{"compound": "the aqueous equilibrium C4H6NO4⁻ ⇌ C4H5NO4²⁻ + H⁺", "system": "ligand, in any protonation state: iminodiacetate", "method": "r2SCAN-D4/SMD//B3LYP-D4 with 12 explicit outer waters", "remark": "the method's mean absolute error on like measurements is 2.0 log units; a structure keeps a stray imaginary mode", "pKa (25 °C)": 7.4}